DFT results

compound; space group; case; measured; functional; remark; calculated band gap [eV]
chalcopyrite ZnSiP₂; -; uniaxial strain ∥ [100]: +1.6%, transverse dimensions constant; unstrained ZnSiP2 (I-42d): band gap = 2.08 eV (300 K, pseudodirect, reflectance spectra); HSE06 hybrid DFT; -; 2.01
SnTiSe₄; C2/m; ε_biax = +2.4% in the (100) plane, all other strains zero; -; DFT-LDA; -; 0.00
ZnLi₂GeTe₄; I4̄2m; -; -; HSE06 hybrid DFT; -; 1.26
Ba₃STe₂; P3̄m1; -; -; mTASK; -; 3.46
InPS₃Se; P1; uniaxial [001] strain of +1.5%; -; evGW@r2SCAN; -; 3.83
HfInSb; P4/nmm; -; -; HSE06 hybrid DFT; -; 0.00
Sc₂Sn₂S₅; P3̄m1; -; -; DFT-LDA; doubtful: the gap is so narrow that the bands may be crossed or inverted; 0.05
Al₂BP₂As; I4̄m2; ε_biax = -2.4% in the (001) plane, all other strains zero; -; MS2; -; 1.12
AgPd₃; Pm3̄m; ε_biax = -2.25% in the (001) plane, all other strains zero; -; MVS; -; 0.00
Pt₅V; Cmmm; -; -; PBEsol+SOC; -; 0.00
Al2BP3; I-4m2; -; -; HSE06 hybrid DFT; -; 1.69
IrBa₂H₅; I4mm; in the Sr₂IrH₅ lattice; -; PBEsol+SOC; -; 0.35
Ag₂SrSiS₃Se; P1; in the BaAg₂SiS₃Se lattice; -; optPBE-vdW; -; 0.68
CaMnSn; P4/nmm; -; -; M06-SX; -; 0.48
Sn₂AgP₃; Cc; -; -; r2SCAN meta-GGA; doubtful: the gap is so narrow that the bands may be crossed or inverted; 0.06
GaRh₂B₂; I4/mmm; -; -; r2SCAN-L; -; 0.00
Ba2Au; Amm2; -; -; MS-B86bl; -; 0.00
Zn₂PtTi₃; P3̄m1; -; -; r2SCAN+D3(BJ)-ATM; -; 0.00
palmierite-type V₂Sr₃O₈; -; ε_biax = +3% in the (101̄0) plane, all other strains zero; unstrained V2Sr3O8 (rhombohedral, R-3m): optical gap = 3.85 eV (fundamental absorption boundary, optical absorption); HSE06 hybrid DFT; -; 5.19
PtBaO₃; Cmcm; -; -; WC; -; 0.66
Sc₂Ge; P4/nmm; in the Ti₂Ge lattice; -; r2SCAN meta-GGA; -; 0.00
MgCdSeTe; Cc; -; -; HSE06 hybrid DFT; -; 2.31
CuYBaSe₃; Cmcm; ε_biax = -1% in the (001) plane; -; r2SCAN meta-GGA; -; 1.20
ZrTiSi2O8; Immm; -; -; GLLB-SC; -; 3.39
Cu₂AgSr; R3̄m; -; -; HSE06 hybrid DFT; -; 0.00
tetragonal SiS₂; I4̄2d; uniaxial strain ∥ [001]: -4.5%, transverse dimensions constant; -; HSE06 hybrid DFT; -; 4.05
Cs₂GeCl₂Br₂; I4/mmm; -; -; HSE06 hybrid DFT; -; 2.28
Al₅Ga₂P₄Sb₃; R3m; -; -; r2SCANh; -; 0.62
K2NaI3; Immm; -; -; HSE06 hybrid DFT; -; 4.68
SnAsS₃; R3̄; -; -; HSE06 hybrid DFT; -; 1.51
Mg₃Ca₃Ge₂O₂; Fmm2; -; -; HSE06 hybrid DFT; -; 0.00
MoTi₂C; C2/m; in the Ti₂NbC lattice; -; optB88-vdW; -; 0.00